When a Mo atom (bonded to 1 F at 2.20 Å and 5 S at 2.37 to 2.39 Å; bonded to the added F; 3.1 Å into the monolayer MoS2 from the other interface) at an S vacancy with added 2 F (charge 0; 0.8 Å into the monolayer MoS2 from the interface) in a stack of monolayer MoS<sub>2</sub> capped with amorphous SiO<sub>2</sub> is calculated with PBEsol ΔSCF on HSE06+D3(BJ) geometries (remark: atoms' shifts narrowly missed their lab check; one small model of the interface), the Mo 3d CLS vs. the same atom with the defect absent is 0.35 eV, the initial-state part of the defect-induced Mo 3d BE shift (same atom, with vs. without the defect) is 0.43 eV and the contribution of final-state screening to the molybdenum 3d XPS shift compared with the same atom without the defect is -0.08 eV.

We ran optB88-vdW//rev-vdW-DF2 on the reaction Al(CH3)2* → Al(CH3)* + CH3* on Al-terminated NiAl(100) (remark: the same calculation in rev-vdW-DF2 missed its lab check) and found that its energy barrier for the surface reaction from the adsorbed initial state is 0.01 eV.

When C substituting for O adjacent to Y substituting for Hf in baddeleyite-type HfO<sub>2</sub> (charge +2, spin 1/2, on the O site with 3 Hf at a mean 2.08 Å, about C1 symmetry, nucleus: Hf with 6 O at 2.03 to 2.28 Å and 1 C at 2.52 Å, 2.52 Å from the atom with the most spin) is calculated with HSE, the Voronoi atomic spin population ρ is 0.051 electrons, the PAW-sphere s spin population of the atom is 0.002 electrons, the p contribution to the site's PAW-sphere spin magnetisation is 0.004 electrons and the integrated d spin density inside the atomic PAW sphere is 0.037 electrons.

When S substituting for C adjacent to a vacant Si site in 4H-SiC (4H polytype, charge -2, on the Si site with 4 C at 1.88 to 1.89 Å and the C site with 4 Si at 1.88 to 1.90 Å, atom: Si with 3 C at 1.84 to 1.87 Å and 1 S at 2.19 Å, 2.2 Å from the defect) is calculated with r²SCAN ΔSCF (remark: such values missed their lab check; the frozen core may make Si's shifts 10 to 20% too large), the Si 2p core-level shift relative to the same site in the perfect crystal is -0.36 eV, the Si 2p binding energy minus its site-averaged value in the defect-free lattice is -0.34 eV, the initial-state term of ΔE<sub>B</sub>(Si 2p) (defective minus perfect crystal, same site) is -0.22 eV and the ΔE<sub>B</sub>(Si 2p) due to final-state effects (vs. the same site in the pristine host) is -0.14 eV.